Calculated properties

r²SCAN gives orthorhombic Y3CSb (space group Cmmm, no. 65) a ΔEf of -0.79 eV/atom.

r²SCAN+rVV10 predicts that monoclinic La2Ce2C2Br5 (space group C2/m, no. 12) has a ΔEf of -1.65 eV/atom.